Task: estimate the r2SCAN+rVV10 result for the reaction H(g) + NH2* → NH* + H2(g) (abstraction by a radical) at a surface Si atom on 3C-SiC(001)-2×1, otherwise covered with H (H bonded to a neighbouring Si, A = 1.52 nm² per cell) (remark: not checked against measurements).
Answer: overall reaction energy, from separated reactants to separated products -0.19 eV, reaction energy from separated reactants to adsorbed products, before desorption -0.25 eV and energy of desorption of the gaseous product 0.06 eV